{"formula": "ScAlB4", "sg": "Cmmm, #65", "xc": "r2SCAN", "formation energy from the elements [eV atom⁻¹]": -0.5}
{"formula": "Mg4FeS5", "sg": "R-3m, #166", "xc": "r2SCAN", "V/N [Å3/atom]": 17}
{"formula": "HfTi3Ir4GeSb3", "sg": "R3m, #160", "xc": "r2SCAN", "theoretical density [g cm⁻³]": 11.00, "ΔE vs. competing phases [meV/atom]": 37, "cohesive energy Ec [eV atom⁻¹]": 5.92, "Fermi-level density of states [per eV per atom]": 0.73}
{"formula": "LaRh3Ga2", "sg": "P6/mmm, #191", "xc": "r2SCAN", "formation energy from the elements [eV atom⁻¹]": -0.9}